Calculated properties

[DFT (r2SCAN)] monoclinic BaY₂Mg₂C₃ (Pm, monoclinic): volume = 23 Å3/atom
[r2SCAN+U] orthorhombic Ho₂CrO₅ (Pnma, orthorhombic) (remark: 4f moments left out): net magnetic moment μ = 0.0 μB per atom
[r2SCAN+rVV10] triclinic IrI₂Br₂ (P1̄, triclinic): ρ_calc = 6.69 g/cc, energy above the lowest-energy combination of other phases = 41 meV/atom, E_coh per atom = 2.91 eV atom⁻¹
[r2SCANh] trigonal Sr₉Ga₂₀O₃₄Cl₁₀ (P3̄, trigonal): calculated minimum direct energy gap = 4.29 eV, calculated band-gap energy (incl. SOC) = 4.04 eV, ρ_calc = 4.64 g/cc, energy above the lowest-energy combination of other phases = 35 meV/atom
[DFT (r2SCAN)] orthorhombic CuScTcS₄ (Imm2, orthorhombic): ρ_calc = 4.29 g/cc, energy above the lowest-energy combination of other phases = 71 meV/atom, E_coh per atom = 4.81 eV atom⁻¹
[PET-MAD, harmonic, on a structure that the potential relaxed and DFT didn't] BaGa4C5 (P21/m): lowest zone-center optical phonon frequency (MLIP, imaginary shown as negative) = 7 cm⁻¹, ω_max(Γ) (MLIP, no LO-TO splitting) = 1545 cm⁻¹, lowest phonon frequency at cell-doubling wavevectors from a machine-learning potential (negative if imaginary) = 2 cm⁻¹, imaginary soft-mode frequency from an ML potential (most negative value, 0 if none) = 0 cm⁻¹, highest phonon wavenumber calculated with a machine-learning force field = 1619 cm⁻¹, ⟨ωph⟩ (ML potential) = 504 cm⁻¹
[DFT (r2SCAN)] V3W5Cu2 (R-3m): calculated bandgap = 0.0 eV
[r2SCAN+rVV10] cubic Cs₃RbPb₂Sn₂ (P23, cubic): heat of formation = -0.4 eV atom⁻¹
[r2SCAN+U] rhombohedral MgZrO₃ (R3c, rhombohedral): heat of formation = -3.5 eV atom⁻¹
[DFT (r2SCAN)] tetragonal NaAgCuAuS₂ (I4̄m2, tetragonal): heat of formation = -0.4 eV atom⁻¹
[DFT (r2SCAN)] CuS2 (C2/m), (100) surface: work function = 5.3 eV
[the learned potential PET-MAD, at its own relaxed structure and not DFT's] triclinic Sr₂MgSO₆ (P1̄, triclinic): V0 (MLIP-relaxed structure) = 13.97 Å3/atom, MLIP formation energy (MLIP-relaxed structures) = -2.505 eV atom⁻¹, energy relative to competing phases from a machine-learning potential at its own optimized geometries = 150 meV/atom
[DFT (r2SCAN)] monoclinic YGa₃O₆ (C2/c, monoclinic): heat of formation = -2.5 eV atom⁻¹
[r2SCAN+U] monoclinic Cr(BF₄)F (C2/c, monoclinic): calculated minimum direct energy gap = 2.17 eV
[DFT (r2SCAN)] orthorhombic Mn₃Ru (Immm, orthorhombic): net magnetic moment μ = 0.0 μB per atom
[DFT (r2SCAN)] monoclinic Cr₅Co₃P₄ (Pm, monoclinic): heat of formation = -0.5 eV atom⁻¹
[r2SCAN+D4] La4SbO4I (P-1): ρ_calc = 6.39 g/cc, energy above the lowest-energy combination of other phases = -50 meV/atom
[DFT (r2SCAN)] Zr3Ti2Mn3 (P6/mmm): calculated bandgap = 0.0 eV
[r2SCAN+U] trigonal Sc₂Ti₃IrO₁₂ (P312, trigonal) (remark: the magnetic order is undecided): largest site-resolved magnetic moment = 1.05 μ_B, magnetic polarization J = 0.00 T
[DFT (r2SCAN)] YAu3O3 (P1): ρ_calc = 11.65 g/cc, energy above the lowest-energy combination of other phases = 54 meV/atom, E_coh per atom = 4.70 eV atom⁻¹, electronic density of states at the Fermi level N(EF) = 0.10 per eV per atom
[r2SCAN+rVV10] trigonal LaSnTaO₆ (P312, trigonal): volume = 14 Å3/atom
[r2SCAN+rVV10] monoclinic VPt₂Sb₃ (P2₁/m, monoclinic): heat of formation = -0.5 eV atom⁻¹
[DFT (r2SCAN)] monoclinic Co₄Sn₅ (C2/m, monoclinic): ρ_calc = 6.22 g/cc, energy above the lowest-energy combination of other phases = 58 meV/atom, E_coh per atom = 3.85 eV atom⁻¹, electronic density of states at the Fermi level N(EF) = 0.34 per eV per atom
[DFT (r2SCAN)] trigonal Lu₁₂VMo₄ReFe₁₈ (P3̄m1, trigonal): net magnetic moment μ = 0.0 μB per atom
[DFT (r2SCAN)] triclinic Li₅Mg₃GeN₅ (P1, triclinic): K0 = 93 GPa
[DFT (r2SCAN)] cubic Mn₃Fe₂SiC (Fd3̄m, cubic): calculated bandgap = 0.0 eV
[DFT-PBEsol] tetragonal Sr₂ScO₃Cl (P4/nmm, tetragonal), compare: mixture: GGA-PBEsol atomic volume = 16.40 Å3/atom, PBEsol formation energy = -3.114 eV atom⁻¹
[DFT (r2SCAN)] trigonal MnRhGa (P3m1, trigonal): net magnetic moment μ = 0.0 μB per atom
[DFT (r2SCAN)] tetragonal ThCoSi (I4₁md, tetragonal): largest site-resolved magnetic moment = 0.78 μ_B, magnetic polarization J = 0.15 T, abs(P(EF)) = 1 %, energy of the lowest non-ferromagnetic order relative to the ferromagnetic state = 10.1 meV per magnetic atom
[DFT (r2SCAN)] tetragonal NiPd₂Ag (P4/mmm, tetragonal), (101) slab: work function = 4.6 eV
[DFT (r2SCAN)] trigonal V₂C (P3̄m1, trigonal): calculated bandgap = 0.0 eV [measured: VC0.5 (alloy, orthorhombic, Pbcn): band gap = 0 eV (a metal, no gap)]
[r2SCAN+U] orthorhombic YCrNbO₆ (Pna2₁, orthorhombic): volume = 11 Å3/atom